Compound, Space group, Method, Result
PtRb2SSe, Imm2, r²SCAN+rVV10, volume per atom 27 Å^3/atom
CsI6PbY, P312, r²SCAN+rVV10, electron DOS mass mde 6.6 m0; effective density of states in the conduction band at room temperature 4.3e+20 cm⁻³; energy separation between the two lowest conduction bands 0.04 eV; effective mass of holes 4.0 m0; DOS effective mass m*_DOS (holes) 4.3 m0; valence band effective density of states Nv at room temperature 2.2e+20 cm⁻³
AlGaLi2Ni2Zr2, P-4m2, DFT-r2SCAN, EFG Vzz (Li) 0.008 ×10²¹ V/m²; lithium electric field gradient (EFG) asymmetry parameter 0.92; Li NQCC (absolute value) 0.0081 MHz; highest nuclear quadrupole resonance frequency of lithium 0.0046 MHz; EFG Vzz (Ni) 0.53 ×10²¹ V/m²; nickel electric field gradient (EFG) asymmetry parameter 0.97
NbIBrCl2, Immm, r²SCAN+rVV10, "hole eff. mass (a direction) 2.9 m0; c-axis hole mass mh,c 22 m0"
GeMgNiO4, Imma, r²SCAN+U, "hole eff. mass (a direction) 0.86 m0; b-axis hole mass mh,b 4.0 m0"
Ag3Ba2Te4, Cmce, r²SCAN+rVV10, plasma energy 2.78 eV; root-mean-square Fermi velocity 11.5 ×10⁵ m/s; ρλ 73.2 ×10⁻¹⁶ Ω m²; lowest free-carrier plasma energy 0.16 eV; largest principal plasma frequency 4.77 eV; figure of merit ρλ along the optimal transport axis 24.7 ×10⁻¹⁶ Ω m²
GaIn7Sn4, C2/m, DFT-r2SCAN, reflectivity for light of wavelength 450 nm 83 %; reflectivity for light of wavelength 550 nm 83 %; reflectivity for light of wavelength 633 nm 83 %; reflectivity for light of wavelength 650 nm 82 %
BaIr2Mg2, I4/mmm, DFT-r2SCAN, Ba 5d partial density of states at the Fermi level per eV per Ba atom 0.049; Ir 5d partial density of states at the Fermi level per eV per Ir atom 0.27
Br4Cl3Nb3S, P3m1, r²SCAN+rVV10, effective mass of electrons in the (001) plane 6.4 m0; electron effective mass along the c axis 1.9 m0
AlF5Na2, Cmcm, r²SCAN+SOC, SOC-induced valence-band spin splitting 0.00 meV; VB spin-splitting coefficient α 0.00 eV Å; conduction-electron spin splitting 0.00 meV; spin-splitting coefficient α for conduction electrons 0.00 eV Å
AlAu4Ge, C2/c, DFT-r2SCAN, Au 5d partial density of states at the Fermi level per eV per Au atom 0.091; Al 3p partial density of states at the Fermi level per eV per Al atom 0.31; Ge 4s partial density of states at the Fermi level per eV per Ge atom 0.081; Ge 4p partial density of states at the Fermi level per eV per Ge atom 0.48
Ge4Pt4Sc3, Immm, DFT-r2SCAN, reflectivity for light of wavelength 450 nm 45 %; reflectivity for light of wavelength 550 nm 49 %; reflectivity for light of wavelength 633 nm 51 %; reflectivity for light of wavelength 650 nm 51 %
AlCu2Zn3, Fddd, DFT-r2SCAN, Cu 3d partial density of states at the Fermi level per eV per Cu atom 0.094; Zn 3d partial density of states at the Fermi level per eV per Zn atom 0.011; Al 3p partial density of states at the Fermi level per eV per Al atom 0.32
Sr3Zn2, P4/mbm, DFT-r2SCAN, worst-axis ρ0λ 26.2 ×10⁻¹⁶ Ω m²
B4CrFe2, Immm, DFT-r2SCAN, lightness (L*) 75; a* coordinate in CIELAB color space 2; b* 1; C*ab 3
MnGaSe3, C2/m, r²SCAN+rVV10, "effective mass of holes at an angle of 15° to [10−1] 0.39 m0; hole effective mass along [101] 1.4 m0; b-axis hole mass mh,b 3.7 m0"